First-principles data

compound  system  method  remark  decimal logarithm of the equilibrium constant K at 25 °C
aqueous equilibrium [B(OH)4]⁻ + C6H6O2 ⇌ [B(C6H4O2)(OH)2]⁻ + 2 H2O  ligand, in any protonation state: catecholate  ωB97M-V/C-PCM//B3LYP-D4 with no outer waters  not checked against measurements, and ωB97M-V/SMD's mean absolute error on binding constants is 8.1 log units  8.6